Computed values

monoclinic strontium hydroxide bromide in C2/m, #12 was studied in r2SCAN meta-GGA, where its electron Frohlich coupling equals 2.75, its electron polaron binding equals 88 meV, its electron polaron mass equals 0.66 m_e, its hole Frohlich coupling equals 6.84 and its mean longitudinal polar phonon equals 31 meV.
monoclinic SnInF7 in P21/c, #14 was studied in r2SCAN meta-GGA, where its electron Frohlich coupling equals 3.29, its electron polaron binding equals 158 meV, its electron polaron mass equals 0.87 m_e and its mean longitudinal polar phonon equals 46 meV.